Simulation summary

| Formula | Symmetry | System | Method | Result |
|---|---|---|---|---|
| CsAcS₂ | #166 | As dopant on a S site (As_S), 1-in-14 replacement | r²SCAN | cell length a 4.507 Å; c 24.34 Å; doped-site bond distance d_avg, averaged over the 3 nearest neighbours 3.176 Å; volume change per atom 1.122 % |
| SrLuCuSe3 | Cmcm | P substituting for Se (5-fold site), 1 in 18 | r²SCAN | cell length a 4.026 Å; b-axis lattice constant 13.59 Å; c 10.45 Å; mean distance between the dopant and the closest atom 2.278 Å; volume change per atom 0.092 % |
| Zr2AgS4 | Fd-3m | Se substituting for S, 1 in 32 | r²SCAN | cell length a 10.74 Å; doped-site bond distance d_avg, averaged over the 4 nearest neighbours 2.677 Å; volume change per atom 0.441 % |
| delafossite copper aluminum oxide | #166 | Ag dopant on a Cu site (Ag_Cu), 1-in-16 replacement | HSE | cell length a 2.857 Å; c 17.02 Å; doped-site bond distance d_avg, averaged over the 2 nearest neighbours 2.020 Å; volume change per atom 0.660 % |
| MgCd7Se3Te5 | Cm | - | r²SCAN | cell length a 14.74 Å; b-axis lattice constant 9.008 Å; c 7.817 Å |
| CdGa₂Se₂Te₂ | #1 | Ge dopant on a Ga site (Ge_Ga) (site 1 of 2), 1-in-10 replacement | r²SCAN | cell length a 5.985 Å; b-axis lattice constant 6.053 Å; c 7.053 Å; doped-site bond distance d_avg, averaged over the 4 nearest neighbours 2.658 Å; volume change per atom 0.437 % |
| CrRh₈ | #139 | - | r²SCAN | cell length a 8.028 Å; c 3.770 Å; ρ 11.96 g/cm^3; average nearest-neighbour interatomic distance 2.615 Å; mean bond length at the Rh site for 12-fold coordination 2.678 Å |
| Ca₂Zn₃GaGe₄ | #21 | - | r²SCAN | cell length a 6.148 Å; b-axis lattice constant 6.152 Å; c 10.37 Å |